First-principles data

Calculations on titanium-doped 4H-SiC (P6_3mc) containing 3.0×10²¹ cm⁻³ of substitutional Ti_C (6.25% of that sublattice) (charge-neutral periodic doping, quasicubic site bonded to 4 silicon atoms, cell fixed to the undoped r2SCAN lattice, dopant site symmetry m, no spin-orbit interaction) with LAK on r2SCAN geometries (remark: not checked against measurements; the structure may be peculiar to so small a cell) yield a center of gravity of the titanium d level in the conduction band referenced to the valence band maximum of 4.26 eV, a bottom of the Ti d level in the conduction band, measured from the valence band maximum of 3.01 eV, a highest energy of the Ti d manifold in the CB relative to the VB edge of 7.46 eV, a filling factor of the Ti d level inside the conduction band (CB) of 0.0 % and a percentage titanium character of the resonant Ti d level in the conduction band of 42 %.